DFT results

| Crystal | Space group | Functional | Remark | Result |
|---|---|---|---|---|
| MgFeBr4 | R-3m | r²SCAN+U | - | volume 27.6 Å³ per atom |
| Gd$_2$W$_4$O$_{15}$ | P2$_1$/c | r²SCAN | the magnetic order is undecided | maximum atomic magnetic moment μ$_{max}$ 6.87 μ_B; magnetic polarization J 0.00 T; E(lowest non-FM order) − E(FM) 0.0 meV per magnetic atom |
| GaTaO$_4$ (gallium tantalate) | Pnc2 | an optimally tuned hybrid (PBE-based) | - | tuned SR EXX fraction 24.1 %; spatial spread of the Wannier orbital on which the hybrid functional is tuned 1.08 Å² |
| wolframite-type InVO4 | P2/c | HSE | - | theoretical band gap 3.05 eV |